Simulation summary

A vacancy of Si next to interstitial F in 4H-SiC (space group P63mc) (on the quasi-cubic site of Si, net spin 1 μB at charge -2 and 0 μB at charge -3) was studied in r2SCAN + one-dimensional multiphonon theory with HSE06 coupling (remark: such values missed their lab check badly, and real capture can be far faster), where its direct nonradiative multiphonon electron capture cross section at T = 300 K, initial charge state -2 equals 1.5e-20 cm².